Computed values

crystal & symmetry & theory & remark & result \\
\hline
monoclinic Ag$_2$SiO$_5$ & P2 & r2SCAN meta-GGA & the magnetic order is undecided & largest atomic moment 0.57 μB; magnetisation 0.02 T; size of the spin polarisation at Fermi level 10 % \\
orthorhombic Gd$_2$IrO$_5$ & Immm & r2SCAN meta-GGA & the magnetic order is undecided & largest atomic moment 6.82 μB; magnetisation 0.00 T; size of the spin polarisation at Fermi level 0.00 %; lead of parallel spins over the best other order -6 meV per magnetic atom \\
triclinic Al$_2$RhO$_5$ & P$\bar{1}$ & r2SCAN meta-GGA & the magnetic order is undecided & largest atomic moment 0.48 μB; magnetisation 0.00 T; lead of parallel spins over the best other order -8 meV per magnetic atom \\
hexagonal ordered NiSe$_{0.5}$S$_{0.5}$ & P$\bar{6}$m2 & r2SCAN+rVV10 & - & largest atomic moment 1.16 μB; magnetisation 0.00 T \\
orthorhombic Ti$_4$Mn$_4$Al & Pmma & DFT (PBEsol) & - & largest atomic moment 1.16 μB; magnetisation 0.28 T; size of the spin polarisation at Fermi level 55 %; lead of parallel spins over the best other order 5 meV per magnetic atom \\
tetragonal TaCo$_3$CuAs$_4$ & P4/nmm & r2SCAN+rVV10 & - & largest atomic moment 0.91 μB; magnetisation 0.01 T; size of the spin polarisation at Fermi level 4 % \\
monoclinic NiSnSb$_2$S$_6$ & P2$_1$/c & r2SCAN+rVV10 & - & largest atomic moment 1.39 μB; magnetisation 0.00 T; lead of parallel spins over the best other order -19 meV per magnetic atom \\
orthorhombic NiCoSe$_4$ & Pca2$_1$ & r2SCAN meta-GGA & - & largest atomic moment 1.21 μB; magnetisation 0.11 T; size of the spin polarisation at Fermi level 100 %; lead of parallel spins over the best other order -43 meV per magnetic atom \\
AlNbIrTe5 & P-1 & r2SCAN+rVV10 & - & largest atomic moment 0.72 μB; magnetisation 0.00 T; size of the spin polarisation at Fermi level 0.00 %; lead of parallel spins over the best other order -6 meV per magnetic atom \\
Ti2O3 & Immm & r2SCAN+U & - & largest atomic moment 0.64 μB; magnetisation 0.00 T \\
monoclinic MoMn$_3$As$_3$ & C2/m & r2SCAN+rVV10 & the magnetic order is undecided & largest atomic moment 3.82 μB; magnetisation 0.04 T; size of the spin polarisation at Fermi level 6 %; lead of parallel spins over the best other order -80 meV per magnetic atom \\
triclinic TlYbZnCl$_7$ & P$\bar{1}$ & r2SCAN meta-GGA & - & largest atomic moment 0.87 μB; magnetisation 0.00 T; lead of parallel spins over the best other order -4 meV per magnetic atom \\
CrRh3O6 & P21/c & r2SCAN+U & - & largest atomic moment 2.43 μB; magnetisation 0.00 T; lead of parallel spins over the best other order -26 meV per magnetic atom \\
orthorhombic CsBiMn$_4$Te$_3$ & Amm2 & r2SCAN+rVV10 & - & largest atomic moment 4.20 μB; magnetisation 0.00 T; lead of parallel spins over the best other order -337 meV per magnetic atom \\
AlCr3S4 & Pm-3m & r2SCAN meta-GGA & - & largest atomic moment 3.56 μB; magnetisation 0.36 T; size of the spin polarisation at Fermi level 26 %; lead of parallel spins over the best other order -58 meV per magnetic atom \\
tetragonal Mn$_2$Ir & P4/mmm & r2SCAN meta-GGA & the magnetic order is undecided & largest atomic moment 3.78 μB; magnetisation 0.06 T; size of the spin polarisation at Fermi level 10 %; lead of parallel spins over the best other order -280 meV per magnetic atom \\
hexagonal manganese selenide & P6$_3$mc & r2SCAN meta-GGA & - & largest atomic moment 4.26 μB; magnetisation 0.00 T; lead of parallel spins over the best other order -123 meV per magnetic atom \\
monoclinic Ag$_5$TiS$_4$ & P2/c & r2SCAN+rVV10 & the magnetic order is undecided & largest atomic moment 0.38 μB; lead of parallel spins over the best other order -2 meV per magnetic atom \\
trigonal MnCoGa & P$\bar{3}$m1 & r2SCAN meta-GGA & - & largest atomic moment 3.54 μB; magnetisation 0.00 T; size of the spin polarisation at Fermi level 0.00 %; lead of parallel spins over the best other order -25 meV per magnetic atom \\
trigonal Nb$_4$Mn$_6$ZnAl & P$\bar{3}$m1 & r2SCAN meta-GGA & - & largest atomic moment 2.95 μB; magnetisation 0.00 T; size of the spin polarisation at Fermi level 0.00 %; lead of parallel spins over the best other order -211 meV per magnetic atom \\
HgGeMoBr6 & P4/nmm & r2SCAN+rVV10 & - & largest atomic moment 1.82 μB; magnetisation 0.00 T; size of the spin polarisation at Fermi level 0.00 %; lead of parallel spins over the best other order -6 meV per magnetic atom \\
triclinic Ti$_2$SiS$_5$ & P$\bar{1}$ & r2SCAN+rVV10 & the magnetic order is undecided & largest atomic moment 0.41 μB; magnetisation 0.07 T; size of the spin polarisation at Fermi level 85 %; lead of parallel spins over the best other order 0.0 meV per magnetic atom \\
monoclinic Cu$_5$RuO$_4$ & P2$_1$/m & r2SCAN meta-GGA & the magnetic order is undecided & largest atomic moment 1.08 μB; magnetisation 0.00 T; size of the spin polarisation at Fermi level 0.00 %; lead of parallel spins over the best other order -52 meV per magnetic atom \\
orthorhombic MnFe$_2$IrO$_6$ & Pna2$_1$ & r2SCAN+U & - & largest atomic moment 3.79 μB; magnetisation 0.00 T; lead of parallel spins over the best other order -142 meV per magnetic atom \\